C10H10N2O6 in P21/c by r2SCAN+rVV10 -> 2p orbital population per C atom (occupied states) 2.4, carbon 2p band centre (filled states only, valence band top at zero) -5.76 eV, 1s orbital population per H atom (occupied states) 0.6, hydrogen 1s band centre (filled states only, valence band top at zero) -6.38 eV, 2p orbital population per O atom (occupied states) 4.6, oxygen 2p band centre (filled states only, valence band top at zero) -3.98 eV
Cs2Cu2AuI6 in C2/m, #12 by r2SCAN+rVV10 -> 5p orbital population per Cs atom (occupied states) 6.0, cesium 5p band centre (filled states only, valence band top at zero) -8.46 eV, 3d orbital population per Cu atom (occupied states) 9.8, copper 3d band centre (filled states only, valence band top at zero) -1.66 eV, 5d orbital population per Au atom (occupied states) 9.6, gold 5d band centre (filled states only, valence band top at zero) -4.21 eV
C12H12AgK5N2O22S4 in P-1, #2 by r2SCAN+rVV10 -> 3p orbital population per S atom (occupied states) 1.5, sulfur 3p band centre (filled states only, valence band top at zero) -6.99 eV
BaZn3Sn4O12 in Im-3, #204 by DFT-r2SCAN -> 5p orbital population per Ba atom (occupied states) 5.9, barium 5p band centre (filled states only, valence band top at zero) -10.07 eV, 3d orbital population per Zn atom (occupied states) 9.9, zinc 3d band centre (filled states only, valence band top at zero) -4.47 eV, 5s orbital population per Sn atom (occupied states) 0.6, tin 5s band centre (filled states only, valence band top at zero) -6.65 eV
Cs3K(TeO3)2 in P-3m1, #164 by r2SCAN+rVV10 -> 5p orbital population per Cs atom (occupied states) 5.9, cesium 5p band centre (filled states only, valence band top at zero) -6.57 eV, 3p orbital population per K atom (occupied states) 6.0, potassium 3p band centre (filled states only, valence band top at zero) -11.27 eV, 5s orbital population per Te atom (occupied states) 1.2, tellurium 5s band centre (filled states only, valence band top at zero) -7.97 eV
Ca2Pd3PtAs4 in P-4m2 by DFT-r2SCAN -> 4p orbital population per As atom (occupied states) 3.8, occupied As 4p band centre relative to E_F -3.93 eV
In2SiSeS2 in C2/m, #12 by r2SCAN+rVV10 -> 3p orbital population per S atom (occupied states) 4.6, sulfur 3p band centre (filled states only, valence band top at zero) -3.73 eV
AcMoN3 in C2/c, #15 by DFT-r2SCAN -> 2p orbital population per N atom (occupied states) 3.9, nitrogen 2p band centre (filled states only, valence band top at zero) -1.97 eV
MgMnRh2 in P4/mmm by DFT-r2SCAN -> 3d orbital population per Mn atom (occupied states) 5.5, occupied Mn 3d band centre relative to E_F -2.70 eV, 4d orbital population per Rh atom (occupied states) 8.6, occupied Rh 4d band centre relative to E_F -2.28 eV
BiTiWO6 in C2, #5 by r2SCAN+U -> 5d orbital population per W atom (occupied states) 3.2, tungsten 5d band centre (filled states only, valence band top at zero) -5.47 eV, 2p orbital population per O atom (occupied states) 4.9, oxygen 2p band centre (filled states only, valence band top at zero) -4.67 eV
Th2N2Po in I4/mmm by DFT-r2SCAN -> 6p orbital population per Po atom (occupied states) 4.6, polonium 6p band centre (filled states only, valence band top at zero) -1.83 eV
BaNbO2N in P4mm, #99 by DFT-r2SCAN -> 5p orbital population per Ba atom (occupied states) 5.9, barium 5p band centre (filled states only, valence band top at zero) -10.86 eV, 4d orbital population per Nb atom (occupied states) 2.9, niobium 4d band centre (filled states only, valence band top at zero) -3.20 eV, 2p orbital population per O atom (occupied states) 5.0, oxygen 2p band centre (filled states only, valence band top at zero) -2.84 eV
Y4AuGa3 in Pmm2, #25 by DFT-r2SCAN -> 4p orbital population per Ga atom (occupied states) 2.5, occupied Ga 4p band centre relative to E_F -1.78 eV
TiCoSi in P-62m by DFT-r2SCAN -> 3d orbital population per Ti atom (occupied states) 3.0, occupied Ti 3d band centre relative to E_F -2.21 eV, 3d orbital population per Co atom (occupied states) 7.9, occupied Co 3d band centre relative to E_F -2.14 eV, 3p orbital population per Si atom (occupied states) 3.2, occupied Si 3p band centre relative to E_F -3.65 eV
Td-niobium iridium tetratelluride in Pmn21, #31 by r2SCAN+rVV10 -> 5p orbital population per Te atom (occupied states) 4.1, occupied Te 5p band centre relative to E_F -3.44 eV
Ge4Te2SeS in Fmm2 by r2SCAN+rVV10 -> 4s orbital population per Ge atom (occupied states) 1.9, occupied Ge 4s band centre relative to E_F -7.58 eV, 4p orbital population per Ge atom (occupied states) 2.1, 5s orbital population per Te atom (occupied states) 1.7, occupied Te 5s band centre relative to E_F -11.87 eV, 5p orbital population per Te atom (occupied states) 4.0
Sc6PtSn2 in P-62m, #189 by DFT-r2SCAN -> 3d orbital population per Sc atom (occupied states) 1.8, occupied Sc 3d band centre relative to E_F -1.55 eV, 5d orbital population per Pt atom (occupied states) 8.9, occupied Pt 5d band centre relative to E_F -3.95 eV, 5s orbital population per Sn atom (occupied states) 1.4, occupied Sn 5s band centre relative to E_F -7.71 eV
VWMn4 in F-43m by DFT-r2SCAN -> 3d orbital population per V atom (occupied states) 3.9, occupied V 3d band centre relative to E_F -1.66 eV, 5d orbital population per W atom (occupied states) 5.1, occupied W 5d band centre relative to E_F -2.50 eV, 3d orbital population per Mn atom (occupied states) 5.8, occupied Mn 3d band centre relative to E_F -2.64 eV
Mg6SnBi2 in Immm, #71 by r2SCAN+rVV10 -> 6p orbital population per Bi atom (occupied states) 4.8, occupied Bi 6p band centre relative to E_F -3.65 eV
Ta2NbWB4 in Amm2, #38 by DFT-r2SCAN -> 5d orbital population per Ta atom (occupied states) 3.9, occupied Ta 5d band centre relative to E_F -3.75 eV, 4d orbital population per Nb atom (occupied states) 4.2, occupied Nb 4d band centre relative to E_F -3.50 eV, 5d orbital population per W atom (occupied states) 4.9, occupied W 5d band centre relative to E_F -3.84 eV
Zn2GaSbO6 in R3, #146 by DFT-r2SCAN -> 3d orbital population per Zn atom (occupied states) 9.9, zinc 3d band centre (filled states only, valence band top at zero) -4.16 eV, 4s orbital population per Ga atom (occupied states) 0.5, gallium 4s band centre (filled states only, valence band top at zero) -6.16 eV, 4p orbital population per Ga atom (occupied states) 0.8, gallium 4p band centre (filled states only, valence band top at zero) -4.27 eV
Hf2Ni3IrSi4 in P-4m2 by DFT-r2SCAN -> 5d orbital population per Hf atom (occupied states) 3.2, occupied Hf 5d band centre relative to E_F -3.08 eV, 3d orbital population per Ni atom (occupied states) 8.9, occupied Ni 3d band centre relative to E_F -2.98 eV, 5d orbital population per Ir atom (occupied states) 8.1, occupied Ir 5d band centre relative to E_F -4.17 eV
RaMn(AsO4)2 in C2/m by r2SCAN+U -> 3d orbital population per Mn atom (occupied states) 4.7, manganese 3d band centre (filled states only, valence band top at zero) -3.99 eV, 4s orbital population per As atom (occupied states) 0.5, arsenic 4s band centre (filled states only, valence band top at zero) -8.55 eV, 4p orbital population per As atom (occupied states) 1.2, arsenic 4p band centre (filled states only, valence band top at zero) -4.64 eV
Cs2Mg2SnTe4 in C2/m by r2SCAN+rVV10 -> 5p orbital population per Cs atom (occupied states) 6.0, cesium 5p band centre (filled states only, valence band top at zero) -9.11 eV, 5s orbital population per Sn atom (occupied states) 2.0, tin 5s band centre (filled states only, valence band top at zero) -5.67 eV, 5p orbital population per Sn atom (occupied states) 1.9, 5s orbital population per Te atom (occupied states) 1.8
La3Mg2Ga in P-3m1 by DFT-r2SCAN -> 5d orbital population per La atom (occupied states) 2.6, occupied La 5d band centre relative to E_F -1.25 eV, 4f orbital population per La atom (occupied states) 0.1, occupied La 4f band centre relative to E_F -0.73 eV, 4s orbital population per Ga atom (occupied states) 1.3, occupied Ga 4s band centre relative to E_F -5.80 eV
Rb2AgFeCl6 in Fm-3m, #225 by r2SCAN+U+rVV10 -> 3p orbital population per Cl atom (occupied states) 5.6, chlorine 3p band centre (filled states only, valence band top at zero) -2.73 eV
Ba3Fe2Sn7 in Cmmm, #65 by DFT-r2SCAN -> 5p orbital population per Ba atom (occupied states) 6.0, occupied Ba 5p band centre relative to E_F -13.54 eV, 3d orbital population per Fe atom (occupied states) 6.7, occupied Fe 3d band centre relative to E_F -2.90 eV, 5s orbital population per Sn atom (occupied states) 1.6, occupied Sn 5s band centre relative to E_F -7.10 eV
AcZnTaO5 in C2/c, #15 by DFT-r2SCAN -> 5d orbital population per Ta atom (occupied states) 2.3, tantalum 5d band centre (filled states only, valence band top at zero) -3.72 eV, 2p orbital population per O atom (occupied states) 4.9, oxygen 2p band centre (filled states only, valence band top at zero) -2.28 eV
Ta4Ni5Sn5 in I-4, #82 by DFT-r2SCAN -> 5d orbital population per Ta atom (occupied states) 4.0, tantalum 5d band centre (filled states only, valence band top at zero) -2.23 eV, 3d orbital population per Ni atom (occupied states) 8.8, nickel 3d band centre (filled states only, valence band top at zero) -2.36 eV, 5s orbital population per Sn atom (occupied states) 1.4, tin 5s band centre (filled states only, valence band top at zero) -7.66 eV
Ca2Pd2Si in Fdd2, #43 by DFT-r2SCAN -> 4d orbital population per Pd atom (occupied states) 9.5, occupied Pd 4d band centre relative to E_F -3.64 eV, 3p orbital population per Si atom (occupied states) 3.5, occupied Si 3p band centre relative to E_F -2.97 eV
La4Ag2N in C2/m, #12 by DFT-r2SCAN -> 5d orbital population per La atom (occupied states) 2.0, occupied La 5d band centre relative to E_F -1.56 eV, 4f orbital population per La atom (occupied states) 0.1, occupied La 4f band centre relative to E_F -1.72 eV, 4d orbital population per Ag atom (occupied states) 9.7, occupied Ag 4d band centre relative to E_F -5.14 eV
Sr2CaWO6 in Pmmn by DFT-r2SCAN -> 5d orbital population per W atom (occupied states) 3.0, tungsten 5d band centre (filled states only, valence band top at zero) -4.19 eV, 2p orbital population per O atom (occupied states) 5.1, oxygen 2p band centre (filled states only, valence band top at zero) -2.01 eV